Simulation summary

Ca2MgH6 [P-3m1]
functional: r2SCAN
volume: 10.3 Å³/atom

C5H9Cl4FeN2 [P2_1]
functional: r2SCAN+rVV10
electrons per atom (filled shells, N 2p): 3.1
band centre from the valence band top (filled shells, N 2p): -5.76 eV
electrons per atom (filled shells, H 1s): 0.7
band centre from the valence band top (filled shells, H 1s): -5.61 eV
electrons per atom (filled shells, Fe 3d): 6.0
band centre from the valence band top (filled shells, Fe 3d): -3.59 eV

Y4AgTe3 [Cmmm]
functional: r2SCAN+rVV10
remark: metallic, and in good metals electrons carry most of the heat
bulk over shear modulus: 2.36
longitudinal sound speed: 4.00 km/s
transverse sound speed: 2.08 km/s
mean sound speed: 2.33 km/s
Debye temperature: 227 K
minimum lattice thermal conductivity: 0.49 W/(m K)

Na4AuSn [Fmmm]
functional: r2SCAN
states at the Fermi level: 0.38 per eV per atom

CrNi14Ga [P4/mmm]
functional: r2SCAN
volume: 10.8 Å³/atom

Na3WO4F [Pnma]
functional: HSE06
calculated least direct gap: 6.39 eV
calculated band gap with spin-orbit coupling: 6.36 eV
calculated least direct gap with spin-orbit coupling: 6.39 eV

Ba2Ca2As2O [I4/mmm]
functional: r2SCAN+rVV10
distance to the next valence band: 0.00 eV

Ba2RuIrO6 [R-3m]
functional: r2SCAN
mean Bader charge (Ba): 1.62 e
mean Bader charge (Ru): 1.84 e
mean Bader charge (Ir): 1.62 e
mean Bader charge (O): -1.12 e

Rb2MnIr3O12 [R-3m]
functional: r2SCAN
states at the Fermi level: 0.46 per eV per atom

CsRbAgAs [P2_1/m]
functional: r2SCAN + spin-orbit coupling
valence spin splitting: 0.00 meV
valence spin splitting coefficient α: 0.00 eV Å
conduction spin splitting: 0.00 meV
conduction spin splitting coefficient α: 0.00 eV Å

In2GaF5 [I4mm]
functional: r2SCAN+rVV10
energy of formation: -2.30 eV/atom

NdMnAsO [P4/nmm]
functional: r2SCAN shifted to the HSE06 gap
refractive index at long wavelengths: 2.93
electronic permittivity: 8.58
refractive index at 589 nm: 3.35
birefringence at long wavelengths: 0.308
birefringence at 589 nm: 0.324
onset of direct absorption at 1 per μm: 1.75 eV

Sr2CrRuO6 [C2/m]
functional: r2SCAN
mean spins with what they induce (Cr): 2.64 μB
mean spins with what they induce (Ru): 2.63 μB

Ba2NiFe10Sn2O22 [P-3m1]
functional: r2SCAN+U
quadrupole coupling size (Ni): 3.09 MHz
highest NQR line (Ni): 1.55 MHz
field gradient Vzz (Sn): 1.27 ×10²¹ V/m²
field gradient's asymmetry (Sn): 0.00

MgCd3Cl8 [R-3m]
functional: HSE06
calculated band gap: 5.11 eV

HfZrCS [P-3m1]
functional: r2SCAN
colour CIELAB (L*): 73
colour CIELAB (a*): 2
colour CIELAB (b*): 6
colour CIELAB (C*): 6

Ta3W [P4/mmm]
functional: r2SCAN
mean Bader charge (Ta): 0.29 e
mean Bader charge (W): -0.86 e

Bi(HSO4)3 [P63]
functional: r2SCAN
field gradient Vzz (Bi): -15.7 ×10²¹ V/m²
field gradient's asymmetry (Bi): 0.00
quadrupole coupling size (Bi): 161 MHz
highest NQR line (Bi): 26.8 MHz
field gradient Vzz (H): 3.07 ×10²¹ V/m²
field gradient's asymmetry (H): 0.15

ScMgZn10 [Pmmm]
functional: r2SCAN
unscreened plasma energy of free electrons: 5.08 eV
least unscreened plasma energy over polarisations: 4.41 eV
lowest plasmon: 12.55 eV
plasmonic quality −ε1/ε2 at 633 nm: 0.02
sunlight absorbed by an opaque piece: 34 %
daylight through a 10 nm film: 15 %

Pt5ZnGa2 [Cmmm]
functional: r2SCAN
volume: 14.7 Å³/atom

Cm4O3Br4 [Pmm2]
functional: r2SCAN+rVV10 shifted to the HSE06 gap
refractive index at long wavelengths: 2.38
electronic permittivity: 5.69
refractive index at 589 nm: 2.85
birefringence at long wavelengths: 0.194
birefringence at 589 nm: 0.512
onset of direct absorption at 1 per μm: 1.75 eV

CsMoO2(NO3)3 [C2]
functional: r2SCAN
bulk modulus: 12 GPa

KTlMgBr4 [P21/m]
functional: r2SCAN+rVV10
hole mass (at 17° from the normal to the ab plane): 1.6 m_e
hole mass (along b): 1.7 m_e
hole mass (at 17° from a): 1.8 m_e

LiBa3TaO6 [R-3c]
functional: r2SCAN
field gradient Vzz (O): -0.68 ×10²¹ V/m²
field gradient's asymmetry (O): 0.14
quadrupole coupling size (O): 0.418 MHz
highest NQR line (O): 0.125 MHz

Fe3O4 [Imma]
functional: r2SCAN+U
gap slope with pressure: -11.7 meV/GPa
calculated gap slope with log volume: 2.22 eV
calculated least direct gap slope with log volume: 1.98 eV
log moment slope with log volume: 0.13
hydrostatic bulk modulus: 189 GPa
experiment: Fe3O4 (magnetite, inverse spinel, Fd-3m): bulk modulus = 180 GPa (single crystal, isothermal, X-ray diffraction compression)

Ra2AmIrO6 [Fm-3m]
functional: r2SCAN
interband ε2 (3 eV): 1.9
interband ε2 (5 eV): 1.0

AgGaCr2O8 [P-3]
functional: r2SCAN
field gradient Vzz (Ag): -7.10 ×10²¹ V/m²
field gradient's asymmetry (Ag): 0.00
field gradient Vzz (Ga): -0.55 ×10²¹ V/m²
field gradient's asymmetry (Ga): 0.00
quadrupole coupling size (Ga): 2.28 MHz
highest NQR line (Ga): 1.14 MHz

Sc6Si2C [Fm-3m]
functional: r2SCAN
magnetisation: 0.12 T
spin polarisation at Fermi level: 2 %

Ba3Zn2Ge3 [Cmcm]
functional: r2SCAN
electrons per atom (filled shells, Ge 4p): 3.9
band centre from the Fermi level (filled shells, Ge 4p): -2.14 eV

Ru3Ga2Al [Cmmm]
functional: r2SCAN
shear modulus: 110 GPa
Young's modulus: 283 GPa
Poisson ratio: 0.29
density: 9.70 g/cm³
hydrostatic bulk modulus: 226 GPa
universal anisotropy index: 0.25

Rb6UMo4O18 [C2/c]
functional: HSE06
calculated least direct gap: 4.50 eV
calculated band gap with spin-orbit coupling: 4.28 eV
calculated least direct gap with spin-orbit coupling: 4.28 eV

PbMgFe2O6 [R3]
functional: r2SCAN+U
electron density of states mass: 0.27 m_e
effective density of conduction states at 300 K: 3.5e+18 per cm³
distance to the next conduction band of its spin: 1.46 eV
distance to the conduction bottom of the other spin: 0.24 eV
hole mass: 2.3 m_e
hole density of states mass: 3.9 m_e